DFT results

With PBEsol, we obtain for trigonal Pt-Co-Ni compound PtCo₂Ni in No. 156 (uniaxially strained by -2.4% along [11̄00], zero transverse strain) a total magnetic moment per atom of 1.08 Bohr magnetons per atom.